clean (0001) surface of hexagonal La₂O₃, B atom (in B2H6; bonded to 3 H, and to O of the surface) of reacted B2H6 (rearranged), at a coverage of 0.83/nm²
functional: r²SCAN ΔSCF on r²SCAN+rVV10 geometries
remark: not checked against measurements; other products may be lower
initial-state contribution to the B 1s core-level shift relative to B bonded to 4 H and B in gas-phase B₂H₆: -0.41 eV